Computed values

BaCd$_3$Te$_4$ in P4/mmm, fixed BaCa$_3$Te$_4$ cell
functional: r²SCAN
average nearest-neighbor distance: 3.046 Å
mean distance between the cadmium site and the 6 closest atoms: 3.256 Å

ordered Zr$_{0.5}$Hf$_{0.5}$Ru in Fm$\bar{3}$m, fixed ZrNbRu$_2$ cell
functional: r²SCAN
average nearest-neighbor distance: 2.776 Å
mean distance between the hafnium site and the 8 closest atoms: 2.776 Å